DFT results

Si₂VZr (Pmn2₁) by PET-OMat-S (machine-learned potential) → formation energy -0.6 eV/atom
EuLi₄Lu₃Sn₄ (P6₃mc) by PBE+U → formation energy -0.6 eV/atom
AsIn₂SbSe₃Te₃, sheet by DFT-PBE → electron affinity 4.9 eV
mercury(II) telluride (HgTe) (P6₃/mmc) by DFT-PBEsol (remark: doubtful: it relaxed to a cell whose proportions differ from the given one's by over 8%) → density of states within about 0.2 eV of the Fermi level 0.347 states/eV per atom, mean Fermi velocity 3.234 10⁵ m/s, energy relative to the P3121 structure 103.8 meV/atom
FeCo2NiSi8 (P4/mmm), at 4 GPa by MACE-MPA-0 (machine-learned potential) → volume 13 Å³/atom
AlAs₂In (Amm2) by RPBE → bulk modulus 62 GPa
baddeleyite (zirconium oxide), -1.2% uniaxial strain parallel to [100] by DFT-PBEsol → longest distance from Zr to its first shell of neighbours 2.244 Å, mean transverse strain 0.273 %
IMg₂P (R3m) by PBE+D3(BJ) → bulk modulus 29 GPa
GaInP₂ (P3m1), +1.6% uniaxial strain parallel to [0001] by DFT (LDA) → calculated smallest direct gap 0.681 eV; vs measured: unstrained Ga0.5In0.5P (alloy, F-43m): band gap = 1.98 eV
FeGaO₃ (R3̄), -3% uniaxial strain parallel to [11̄00] by PET-OMat-S (machine-learned potential) → volume 10 Å³/atom
N₃Sc₂Y (Cmcm) by DFT-PBE → lowest optical phonon at the zone centre (negative if imaginary) 78.56 cm⁻¹
indium(II) sulfide (InS) (Fm3̄m) by DFT-PBEsol → longitudinal speed of sound in a polycrystal 3.956 km/s, transverse speed of sound in a polycrystal 1.627 km/s, elastic Debye temperature 196.4 K
Co₂MoTa (Cmmm) by DFT-PBEsol → lattice constant a 5.340 Å, lattice constant b 7.252 Å, lattice constant c 2.688 Å, density 12.59 g/cm³, mean distance to the nearest neighbour 2.622 Å
Al₂BiP (R3̄m) by DFT-PBE → density of states at the Fermi level 0.407 states/eV per atom, mean Fermi velocity 9.875 10⁵ m/s
Al₃NiW (I4mm) by rev-vdW-DF2 → volume 14 Å³/atom
Li₆MoO₈Si (Pm), under biaxial strain of +1.5% in the (001) plane by DFT-PBE → lattice constant a 5.087 Å, lattice constant b 6.440 Å, lattice constant c 5.411 Å, density 2.751 g/cm³, mean distance to the nearest neighbour 1.796 Å, shortest distance from Si to its first shell of neighbours 1.659 Å
S₂SeZn₃ (Cc), -1.6% uniaxial strain parallel to [100] by PET-OMat-S (machine-learned potential) → volume 21 Å³/atom
AlGaInP₃ (Cm), +1.6% (100) biaxial strain, out-of-plane dimension fixed by rev-vdW-DF2 → mean electron effective mass 0.11 m_e
dhcp cobalt metal by DFT-PBEsol (remark: without LO-TO splitting) → highest zone-center phonon frequency 255 cm-1
L12 Ag₃Au (Pm3̄m), fixed Ag₃In cell by DFT (LDA) → calculated band gap 0.0 eV
MoNbS₈W₂ (Pmm2) by PBE+D3(BJ) → density of states within about 0.4 eV of the Fermi level 0.228 states/eV per atom, shear modulus (Hill average) 42.78 GPa, Young's modulus (Hill average) 104.5 GPa, Poisson's ratio (Hill average) 0.222
NbWTi2O8 (Immm) by CHGNet 0.3.0 (machine-learned potential) → volume 12 Å³/atom
S₅SeW₃, sheet by DFT-HSE06 (remark: doubtful) → ionization energy 5.8 eV
CMg₆NZn₂ (P4/mmm), under biaxial strain of -0.8% in the (100) plane by PBE+D3 → density of states within about 0.2 eV of the Fermi level 0.329 states/eV per atom